Task: estimate the DD-PBE0 on HSE06 geometries result for La on Zr's site next to Y on Zr's site in HfZrO4 (Pc) (polar orthorhombic phase, Hf and Zr in alternate (001) planes, charge -1, spin 1/2, about C1 symmetry, nucleus: La with 8 O at 2.29 to 2.94 Å, part of the defect, 2.29 Å from the atom with the most spin) (remark: this charge is never the stable one; the isotropic part lacks core polarization).
Answer: ¹³⁹La isotropic hyperfine coupling constant 126 MHz and anisotropic ¹³⁹La hyperfine coupling constant b (A∥ = a + 2b) 53.6 MHz

Task: estimate the HSE result for a Ge–N defect pair (Ge_La–N_O) in A-La2O3 (charge +1, spin 1/2, on the O site with 4 La at a mean 2.39 Å, about C1 symmetry, nucleus: La with 6 O at 2.33 to 2.64 Å and 1 N at 3.26 Å, 3.26 Å from the atom with the most spin) (remark: this charge is never the stable one; the isotropic part lacks core polarization).
Answer: ¹³⁹La isotropic hyperfine coupling constant -5.60 MHz and anisotropic ¹³⁹La hyperfine coupling constant b (A∥ = a + 2b) 0.88 MHz